First-principles data

formula; space group; system; method; result
BaVI4; P2/m; ferromagnetic alignment; LDA+U; net spin moment 0.50 μ_B/atom
Sc4NiIn3; P4/mmm; ferromagnetic (100) sheets with alternating magnetization; r2SCAN; "density of states within about 0.4 eV of the Fermi energy 0.706 states/eV per atom; maximum atom-resolved spin moment 0.000 μB; ΔE relative to the ferromagnetic (FM) start 80.14 meV per Ni atom"
SrClI; C2/m; -; PBEsol+D3(BJ); formation enthalpy -2.56 eV atom⁻¹
Mn2Al; P-62m; -; PBEsol; "density ρ 6.389 g cm⁻³; avg. NN distance r_NN 2.461 Å; unit cell dimension a 7.012 Å; lattice constant c 2.506 Å; average Al-site bond length (9 nearest neighbors) 2.510 Å"
NiAgPd2Au2; P3m1; -; HSE06; "density of states within about 0.2 eV of the Fermi energy 0.201 states/eV per atom; maximum atom-resolved spin moment 1.021 μB"
AlS2; P-1; -; r2SCAN+D3(BJ); calculated band gap E_g 1.91 eV
TiTa2W8; C2/m; -; EAM (force field); mean atomic volume 16.3 A^3/atom
W4Se5Te3; P3m1; -; r2SCAN+D3(BJ); "unit cell dimension a 3.384 Å; lattice constant c 26.96 Å; density ρ 9.396 g cm⁻³; avg. NN distance r_NN 2.583 Å; minimum first-shell coordination distance d_min of W 2.540 Å; first-shell W bond distance (max.) 2.705 Å"